Y2Sc4InN7 (I4mm) was studied in PBEsol, where its unit cell dimension a equals 3.271 Å, its unit-cell edge length c equals 32.38 Å, its ρ equals 5.470 g/cm³, its mean NN distance equals 2.220 Å, its smallest first-neighbour distance of scandium equals 2.138 Å and its maximum first-shell Sc–neighbour separation r_max equals 2.447 Å.
Within PBEsol, ZrGeSi2O8 (C2) ((100) in-plane biaxial strain of -3%) is found to have a unit cell dimension a of 7.400 Å, a lattice parameter b of 7.174 Å, a unit-cell edge length c of 7.157 Å, a ρ of 3.043 g/cm³, a mean NN distance of 1.674 Å and a smallest first-neighbour distance of zirconium of 1.940 Å.